At the PET-OMAD-S (machine-learned potential) level, InGa2Al3As3P3 (P1) shows a shear modulus (Hill average) of 36.20 GPa, a Young's modulus (Hill average) of 92.71 GPa, a highest zone-centre vibration of the computed cell of 422.8 cm⁻¹, an energy of mixing from InGa2Al3As6 and InGa2Al3P6 in the P1 structure of 5.129 meV/atom, a Poisson's ratio (Hill average) of 0.280 and a Vickers hardness (empirical estimate) of 5.466 GPa.
According to PET-MAD-S 1.6 (machine-learned potential), ZnGeN2 (R3m) has a shear modulus (Hill average) of 88.71 GPa, a Young's modulus (Hill average) of 224.6 GPa, an elastic constant C11 of 304.5 GPa, an elastic constant C12 of 107.5 GPa, an elastic constant C13 of 71.06 GPa and an elastic constant C33 of 330.6 GPa.
According to PET-OMat-S+D3(BJ) (machine-learned potential), Bi4Sb2Te9 (C2/m) has a shear modulus (Hill average) of 16.55 GPa, a Young's modulus (Hill average) of 43.07 GPa and a Poisson's ratio (Hill average) of 0.301.
At the DFT (PBEsol) level, Li3NbS4 (P-43m) shows a shear modulus (Hill average) of 6.36 GPa, a Young's modulus (Hill average) of 16.14 GPa, an elastic constant C11 of 31.59 GPa, an elastic constant C12 of 1.60 GPa, an elastic constant C44 of 3.28 GPa and a Poisson's ratio (Hill average) of 0.268.